First-principles data

- Sr2PtRh3 [R-3m]: GGA-PBEsol ρ(300 K) 32.8 μΩ cm
- Hf2Sc2O7 [C2/m, monoclinic]: r²SCAN calculated energy gap 5.01 eV
- CuCd2Ti6 [Fmmm, orthorhombic]: optPBE-vdW volume 17.5 Å³/atom
- Zn4HgS4Te [R3m, rhombohedral]: r²SCAN frequency of the lowest Γ-point optical mode (negative values denote imaginary frequencies) 26.05 1/cm